Simulation summary

Compound & Case & Method & Remark & Electronic energy of the product complex relative to the separated reactants [kJ/mol] \\
\hline
the aqueous cleavage of the Si-Si bond of SiH(SiH3)2-SiH3 (a cluster model of silicon) by F⁻ & 2 further explicit waters, etchant at 1 mol/L, associative path & ωB97M-V/SMD//B3LYP-D4 & this method missed its lab check & -78.8 \\
reaction in water of the OH⁻ anion with the silicon nitride model compound Si(NH$_2$)$_2$F-NHSiH$_3$ to break the Si–N bond & 6 further explicit waters, etchant at 1 mol/L, associative path & ωB97M-V/SMD//B3LYP-D4 & this method missed its lab check & -122.0 \\